[DFT-r2SCAN] rhombohedral Rh2Se3 in R-3c, pressure: 1.5 GPa: cell volume per atom = 19 Å3/atom